HSE06 run on Be2 Cd4 Hg1 Mg1 Te8 (space group Imm2, #44), shear strain of +3.6% between the [001] and [010] directions finished: mean nearest-neighbour (NN) spacing = 2.635 angstrom, minimum first-shell distance around Te = 2.468 angstrom, distance from tellurium to the furthest atom in its first coordination sphere = 2.884 angstrom
PET-MAD-S 1.6 (machine-learned potential) run on BaTiP2 (space group R-3m) (remark: without LO-TO splitting) finished: highest Γ-point phonon frequency = 326 1/cm
SevenNet-0 (machine-learned potential) run on CaCoPd2Ga4 (space group R-3m) finished: bulk elastic modulus = 81 GPa
PBEsol run on FeCo2PtN (space group P4/mmm), at 3 GPa finished: density of states within about 0.2 eV of the Fermi energy = 0.851 states/eV per atom, spin polarization P close to the Fermi level = -56.87 %, maximum local spin moment = 2.554 Bohr magnetons, magnetocrystalline anisotropy energy (positive for an easy axis) = -0.047 meV atom⁻¹, uniaxial magnetocrystalline anisotropy constant K_u (positive for easy axis) = -0.707 MJ/m³, μ_orb of the most magnetic element = 0.034 Bohr magnetons
HSE06 run on Ag2 Ge1 Si1 Te4 (space group Fmm2, #42), +1% [001] uniaxial strain finished: calculated bandgap = 0.61 eV
Stillinger-Weber (force field) run on ZnTe (space group P6422), -2.4% biaxial strain in the (11-20) plane (remark: doubtful: it relaxed to a cell whose proportions differ from the given one's by over 8%) finished: strain energy per atom = 8.167 meV atom⁻¹, mean in-plane stress σ_∥ (positive = tensile) = -2.325 GPa
HSE06 run on Co1 Cs2 O6 Rb1 (space group Fm-3m, #225) finished: calculated bandgap = 1.01 eV
LDA run on MgAl2GeN4 (space group I-42m) finished: electron effective mass = 0.57 m0